Simulation summary

Cd4HgSeTe4 (Cm) by r²SCAN+SOC -> directional harmonic mean hole mass ⟨1/m$_h$*⟩⁻¹ 0.115 mₑ
Ta$_3$Re$_3$S$_{11}$Cl (P1), closely spaced dopants by r²SCAN+D3(BJ) (remark: doubtful: the reference from which the result counts may be unsound) -> pair interaction energy (negative = attractive) 0.674 eV
W$_2$MoCrN$_4$ (P-6m2) by WC -> average DOS within approximately ±0.2 eV of the Fermi level 0.501 states/eV per atom
ZrNbZn6 (P4/mmm), neutral Zn vacancy (next to 4 Nb and 8 Zn), 32-atom cell by vdW-DF -> average DOS within approximately ±0.4 eV of the Fermi level 0.616 states/eV per atom